DFT-HSE06 predicts that the Al–Al complex (Al_Si–Al_Si) in Si (charge -1, spin 1/2, about D3d symmetry, nucleus: Si with 4 Si at 2.35 to 2.36 Å, 3.74 Å from the atom with the most spin, mean of 6 alike) has a Voronoi atomic spin population ρ of 0.026 electrons, a PAW-sphere s spin population of the atom of 0.002 electrons, a site-projected net spin of p character (PAW sphere) of 0.010 electrons and an integrated d spin density inside the atomic PAW sphere of 0.001 electrons.

TASK gives a Ga dangling bond (backed by two As and one O) near the interface of Al2O3 on Ga-terminated GaAs(001) (0.5 Å into the GaAs from interface 2, the lower cation-terminated (001) face of GaAs against Al2O3) (remark: one site in one model; shallow levels aren't counted) a stable charge state at the VBM of GaAs of 1 e and a stable charge state at the CBM of GaAs of -1 e.

PBEsol at r²SCAN's lattice predicts that the Al–C complex (Al_Si–C_Si) in low quartz (SiO2) (charge -1, C1 symmetry, local vibrational mode: the highest of 5, mainly a stretch of O-C) (remark: its lab check passed, but had no case like this; may lie within the host's longitudinal optical band) has a harmonic vibrational frequency of 1252 cm-1.

PBEsol ΔSCF on r²SCAN+rVV10 geometries gives a Hf atom (bonded to 4 N, and to 2 O of the surface) of intact adsorbed Hf(NMe2)4 on HfO2(-111) (monoclinic, hydroxylated, 2.3 terminal OH nm⁻² + 2.3 bridging OH nm⁻²) (surface coverage 0.76 nm⁻²) (remark: its lab check passed, but had no case like this; its calibration, in a metal, may not carry over; at best metastable, as a reacted form is lower; less sure for a transition metal in a compound) a Hf 4f7/2 core-electron binding energy (CEBE) from the adsorbate-free substrate's vacuum level on a scale anchored to one measured line of 20.59 eV.

HISS gives N occupying the oxygen site in underdense a-InGaZnO4 (ρ = 4.75 g cm⁻³) (O site originally coordinated by Ga (1.82 Å) and two In (2.07 and 2.17 Å)) (remark: a learned potential made the glass; not checked against measurements, and a related check on crystals missed; a single hole may be bound too weakly; one site in one model) a (0/+1) donor level below the conduction band of 2.35 eV, a (-1/0) acceptor level below the conduction band of 0.55 eV, a (0/+1) donor level above the valence band of 1.26 eV and a (-1/0) acceptor level above the valence band of 3.06 eV.

CCSD(T)//ωB97X-D3(BJ) predicts that the gas-phase reaction e + CrOF3 → CrOF2 + F⁺ + 2e (remark: not checked against measurements; some of this molecule's thresholds have a large triples correction) has a 0 K thermochemical limit for the reaction of 20.98 eV.

PBE0-D3(BJ) gives gaseous Rh(tfac)3 (tfac: trifluoroacetylacetonato) a central-atom-to-ligand Rh-O distance of 1.988 Å, an intrinsic atomic orbital charge on the central Rh of 1.24 e and a Q_Bader of the central Rh of 1.54 e.

LDA + Landauer transport predicts that Ru at the Σ5 (210)[001] symmetric tilt grain boundary of Cu (fcc) (replacing Cu, 3.5 solute atoms per nm²) (remark: the same calculation in r2SCAN missed its lab check on pure metals' clean boundaries; what a magnetic solute adds depends strongly on the functional; the functionals differ on the solute's moment; may not be converged; its magnetic state is unsure) has a spin-up RA product of 1.07 fΩ m² and an AR_↓ of 1.07 fΩ m².

PBEsol + a Boltzmann size-effect model predicts that B19 MoRh (J ⟂ [010] within the (100) surface plane, single crystal, Fuchs-Sondheimer-type diffuse surfaces with p = 0) (remark: not checked against measurements; its bulk resistivity comes from a calculation that missed its lab check; the lattice has imaginary phonons at 295 K in one or more functionals) has a ρ_film (5 nm, 295 K) of 17.3 μΩ·cm, a ρ_film (10 nm, 295 K) of 14.2 μΩ·cm and a ρ_film (20 nm, 295 K) of 12.6 μΩ·cm.

DFT-r2SCAN gives a Ga atom (bonded to 5 O; 3.40 Å from the defect) at interstitial H (charge -1; as H on metal; nearest metals Zn at 1.6 Å, Ga at 2.4 Å, Zn at 2.8 Å, Zn at 2.9 Å and Zn at 3.0 Å) in a-In–Ga–Zn–O with cation ratio In:Ga:Zn = 1:3:6 (remark: not checked against measurements; a learned potential made the glass; usually not the lowest form at this charge; without the cell's charged background, about 0.2 eV higher per unit of positive charge; with the core hole its sign may differ) a Ga 1s binding energy shift in the initial-state approximation, relative to the Ga mean in the pristine film of 0.36 eV and an initial-state gallium 1s core-electron binding energy minus that of the same atom without the defect of 0.09 eV.

PBEsol ΔSCF on r²SCAN+rVV10 geometries predicts that a surface Al atom (bonded to 3 O, and to C of the adsorbate; 0.2 Å below the adsorbate-free surface's top heavy atom) beside reacted AlMe3 (split into C2H6Al (on Al and O) and CH3 (on Al)) on clean amorphous Al2O3 surface (surface coverage 0.90 nm⁻²) (remark: its lab check passed, but had no case like this; one small patch, and a learned potential made the glass; its calibration, in a metal, may not carry over; other products may be lower) has an Al 2p3/2 core-electron binding energy (CEBE) from the adsorbate-free substrate's vacuum level on a scale anchored to one measured line of 80.14 eV.

rev-vdW-DF2 gives the reaction CH3Cl* → CH3* + Cl* on Ru(0001) a r(C···Cl) of the scissile bond in the transition structure of 2.13 Å, a magnitude of the imaginary vibrational wavenumber at the saddle point, slab kept rigid of 349 cm-1, a q_ads(TS), net Bader charge of -0.20 e and a ΔZPE‡ (forward) of -0.11 eV.